compound  case  method  remark  mean length of the stretching bonds [Å]  Cartesian force constant between the bond's two atoms (along the bond) [eV/Å²]
α-cristobalite SiO$_2$(101) surface with 2.4 trimethylsiloxy and 2.4 OH groups per nm²  band of the antisymmetric C-H stretch of CH3 bonded to Si (24 modes per cell), computational cell 1.6 nm² in area  r²SCAN+rVV10  one of several forms of this termination  1.093  30.2